Calculated properties

Sn4BiAs2 (P1) by BEEF-vdW => density of states within about 0.4 eV of the Fermi level 0.285 states/eV per atom